Within AM05, magnesium orthostannate in P-3m1, trigonal (remark: doubtful: it includes the strain energy of another functional's geometry) is found to have a heat of formation of -2.04 eV per atom.

strontium hexafluorotitanate in R-3m, rhombohedral was studied in r2SCAN+rVV10, where its heat of formation equals -3.97 eV per atom.

TiFe2Si in Fm-3m was studied in PET-OMat-S (machine-learned potential), where its heat of formation equals -0.69 eV per atom.

SnSc2SeS3 in Cm, monoclinic was studied in GGA-PBEsol, where its heat of formation equals -1.47 eV per atom.

Within MS2, Ga2AlInSe6 in Cm, monoclinic (remark: doubtful: it includes the strain energy of another functional's geometry) is found to have a heat of formation of -0.62 eV per atom.

AlTaZrC in P-6m2, hexagonal was studied in LAK (remark: doubtful: it includes the strain energy of another functional's geometry), where its heat of formation equals -0.66 eV per atom.

Within HSE, ZrSrO2Te in P4mm, tetragonal (remark: doubtful: it includes the strain energy of another functional's geometry) is found to have a heat of formation of -2.74 eV per atom.

Within PET-OMAD-S (machine-learned potential), AgCaAs in F-43m, cubic is found to have a heat of formation of -0.60 eV per atom.